Computed values

Formula; Symmetry; System; Method; Remark; Result
silver thioarsenate; Pmn21; Cl_{S} center, Wyckoff position 4b at (0.23, 0.66, 0.58); r2SCAN with HSE06 band edges; -; "number of singly occupied orbitals in the +1 charge state 0.00; number of singly occupied orbitals in the 0 charge state 1; number of singly occupied orbitals in the -1 charge state 0.00"
Sn7TiO16; Immm; Ti_{i} center; r2SCAN with HSE06 band edges; further charges may be stable; "number of singly occupied orbitals in the +4 charge state 0.00; number of singly occupied orbitals in the +3 charge state 1; number of singly occupied orbitals in the +2 charge state 0.00"
CoSbS3; Pnma; V_{S} center, 4c position, (x, y, z) = (0.28, 0.25, 0.21); r2SCAN with HSE06 band edges; further charges may be stable; "number of singly occupied orbitals in the 0 charge state 0.00; number of singly occupied orbitals in the -1 charge state 1"
PbIBr; Pnma; interstitial I; r2SCAN+rVV10 with HSE06 band edges; further charges may be stable; "number of singly occupied orbitals in the +3 charge state 0.00; number of singly occupied orbitals in the +2 charge state 1; number of singly occupied orbitals in the +1 charge state 0.00; number of singly occupied orbitals in the -1 charge state 0.00"